| compound | space group | system | theory | energy relative to the unstrained cell [meV/atom] | shear stress [GPa] |
|---|---|---|---|---|---|
| zinc-blende ZnS | F-43m, no. 216 | shear strain of +4.5% between the [110] and [001] directions | LDA | 6.109 | 2.318 |